aqueous Si(OSiH₃)(OH)₂-OSiH₃ + OH⁻ reaction (Si–O cleavage, SiO₂ cluster model), 4 additional explicit water molecules, 1 M etchant, associative mechanism | r²SCAN-D4/SMD//B3LYP-D4 (remark: this method missed its lab check; the change with temperature is unreliable) | log10 of the per-bond transition state theory rate in s⁻¹ at 80 °C in 1 M etchant: 2.9